DFT results

Q: What does PET-MAD, on structures that it relaxed and DFT didn't give for the (001) surface of LaCoGeN (P4/nmm) (remark: on the LaN side of (001), next to La)?
A: The barrier to splitting adsorbed H2 by a learned potential, which relaxed the structures is 0.04 eV and the transition-state energy for splitting H2 by a learned potential, which relaxed the structures is -0.04 eV.

Task: estimate the PET-MAD, on structures that it relaxed and DFT didn't result for a (11-21) slab of CrSi2-type TaGe2 (remark: on (11−21), next to Ta).
Answer: barrier to splitting adsorbed H2 by a learned potential, which relaxed the structures 0.26 eV, transition-state energy for splitting H2 by a learned potential, which relaxed the structures -0.40 eV and energy of H2's fragments side by side by a learned potential, which relaxed the structures -0.84 eV

Q: What does PET-MAD, on structures that it relaxed and DFT didn't give for a (112) slab of UNiRu2 (P4/mmm, #123) (remark: on (112), next to Ru)?
A: The barrier to splitting adsorbed H2 by a learned potential, which relaxed the structures is 0.03 eV and the transition-state energy for splitting H2 by a learned potential, which relaxed the structures is -0.61 eV.

Task: estimate the PET-MAD, on structures that it relaxed and DFT didn't result for a (100) slab of CaNi3Sb2 (C2/m, #12) (remark: on the second side of (100), next to Ni).
Answer: barrier to splitting adsorbed H2 by a learned potential, which relaxed the structures 0.02 eV, transition-state energy for splitting H2 by a learned potential, which relaxed the structures -0.29 eV and energy of H2's fragments side by side by a learned potential, which relaxed the structures -0.84 eV

Q: What does PET-MAD, on structures that it relaxed and DFT didn't give for a (0001) slab of WRu7 (P-6m2, #187) (remark: on the Ru side of (0001), next to Ru)?
A: The barrier to splitting adsorbed H2 by a learned potential, which relaxed the structures is 0.03 eV, the transition-state energy for splitting H2 by a learned potential, which relaxed the structures is -0.06 eV and the energy of H2's fragments side by side by a learned potential, which relaxed the structures is -0.80 eV.

Task: estimate the PET-MAD, on structures that it relaxed and DFT didn't result for a (01-18) slab of MnNi4Ga3 (R-3m, #166) (remark: on (01−18), next to Mn).
Answer: barrier to splitting adsorbed H2 by a learned potential, which relaxed the structures 0.03 eV and transition-state energy for splitting H2 by a learned potential, which relaxed the structures -0.87 eV

Q: What does PET-MAD, on structures that it relaxed and DFT didn't give for a (010) slab of Rh3Zn2Si (Cmmm, #65) (remark: on the RhZn side of (010), next to Rh)?
A: The barrier to splitting adsorbed H2 by a learned potential, which relaxed the structures is 0.01 eV, the transition-state energy for splitting H2 by a learned potential, which relaxed the structures is -0.49 eV and the energy of H2's fragments side by side by a learned potential, which relaxed the structures is -0.69 eV.